DFT results

r2SCAN+rVV10 run on normal-density amorphous SiO2 generated by bond switching, reaction Si-O + HBr → Si-Br + H-O of one molecule with one Si-O bond, TS for attack on Si with 4 O ligands, at one bond of length 1.64 Å selected for a low transition state, leaving O attached to 2 Si at 113° relative to the bond (remark: the glass is a bond-switching model; the highest of 2 saddles) finished: Bader charge of the attacked Si = 3.12 e, Bader charge of the leaving O = -1.50 e, Bader charge of the molecule's Br = -0.65 e, Bader charge of the transferred H = 0.66 e